When tin replacing arsenic (Sn(As)) (site 1 of 3) in Al5P2As3 (No. 160) (substituted fraction x = 1/9) is calculated with r2SCAN, the lattice parameter a is 3.965 angstrom, the c-axis length is 49.13 angstrom, the ⟨d⟩ from the doped site to its 4 NNs is 2.600 angstrom and the relative variation of the volume per atom is 1.919 %.
We ran rVV10 on Ge4S2SeTe (No. 6) and found that its compression modulus is 28 GPa.
We ran revPBE on a fcc Pd(111) slab (13.4 Å thick) (remark: doubtful: it includes the strain energy of another functional's geometry) and found that its γ_surf is 1.3 J/m^2. Experimentally, Pd (fcc, Fm-3m) has a mean surface energy of 2.1 J/m².
When HfSn2GeO8 (P2/m) is calculated with LDA (remark: doubtful: it includes the strain energy of another functional's geometry), the E_mix (ref. HfSn3O8 and HfGe3O8, both P2/m) is 15.89 meV/atom.
When the zirconium titanium oxide ZrTi3O8 (No. 1) is calculated with PBE (remark: doubtful: the cells may differ in a second way, such as a distortion that only some of them made, so their differences needn't come from the stated change), the volume is 12 Å³/atom.
When the (110) surface of FeCo2Pt (Pmmm) (8.4 Å film) is calculated with PBEsol, the γ_surf is 2.1 J/m^2.
When neutral hydrogen in an interstitial position (H(i)) in A7 Sb (32 atoms per supercell) is calculated with PBEsol, the maximum displacement of a host atom from its unrelaxed position is 0.228 angstrom.
When In4Ga2As3Sb3 (No. 8) is calculated with PET-MAD-S 1.6 (machine-learned potential), the E_form is -0.3 eV per atom.